[PW91] Sn₅Si₃ in P3m1, trigonal, +1.5% (0001) biaxial strain: density of states within about 0.2 eV of the Fermi level = 0.110 states/eV per atom, energy relative to the unstrained cell = 3.491 meV/atom, mean in-plane stress, positive in tension = 1.353 GPa
[DFT-PBE] TiSi₃O₈ in Immm, orthorhombic: volume = 9 Å³/atom
[DFT (LDA)] SbB₂N₃ in Cmcm, orthorhombic, pressurized to 4 GPa: calculated band gap = 0.2 eV
[GLLB-SC] CdSnBr4 in C2/m, on the lattice of CdSnCl4: calculated band gap = 3.3 eV
[DFT-PBEsol] δ′-Ti₂N in I4₁/amd, tetragonal, -0.75% (001) biaxial strain: density of states within about 0.2 eV of the Fermi level = 0.401 states/eV per atom, energy relative to the unstrained cell = 2.235 meV/atom, mean in-plane stress, positive in tension = -3.817 GPa
[DFT-PBEsol] La₂WO₆ in I4̄2m, tetragonal, -1% (001) biaxial strain: strain normal to the (001) plane = 1.012 %
[PBE+D3(BJ)] Ta₄SSe₇ in P3m1, trigonal: volume = 21 Å³/atom
[DFT-PBE] cubic SrTiO₃ in Pm3̄m, cubic (remark: doubtful: it includes the strain energy of another functional's geometry): energy relative to the R3m structure = 0.73 meV/atom
[HSE06@PBE] SnPtSe₄, isolated sheet, +2% in-plane biaxial strain: calculated band gap = 1.6 eV
[r2SCAN+rVV10] Sn₂BiTaO₆ in Pmm2, orthorhombic: electron effective mass = 0.64 m_e
[vdW-DF-cx] MgGeO₂ in P4/nmm, tetragonal: lowest optical phonon at the zone centre (negative if imaginary) = -160.0 cm⁻¹
[WC] CsCl-type CoAl, +1% (001) biaxial strain: density of states within about 0.2 eV of the Fermi level = 0.450 states/eV per atom, mean Fermi velocity = 2.773 10⁵ m/s
[DFT (r2SCAN)] Zr₃SiO₈ in Amm2, orthorhombic, constrained to the Zr₃TiO₈ lattice (remark: doubtful): electron effective mass = 1.33 m_e
[revPBE] PdAl₂Si₂ in P3̄m1, trigonal (remark: doubtful: it includes the strain energy of another functional's geometry): formation energy = 0.0 eV/atom
[DFT-PBE] Nb2SnMoS8, sheet, +3.2% uniaxial strain along a shortest lattice vector: lattice constant a = 6.939 Å, lattice constant b = 11.74 Å, mean distance to the nearest neighbour = 2.468 Å, height between the outermost atoms = 3.168 Å, shortest distance from Mo to its first shell of neighbours = 2.420 Å, longest distance from Mo to its first shell of neighbours = 2.489 Å
[DFT-PBEsol] SiGe in Iba2, orthorhombic, +3.6% (001) biaxial strain: volume = 20 Å³/atom